Simulation summary

crystal & symmetry & case & method & result \\
\hline
MgSnSTe & P4/mmm & at 2 GPa & PET-OMAD-S (machine-learned potential) & volume per atom 24.2 Å³/atom \\
NiPd$_{4}$In intermetallic & Cmmm & - & PET-OMat-S (machine-learned potential) & bulk modulus B 150 GPa \\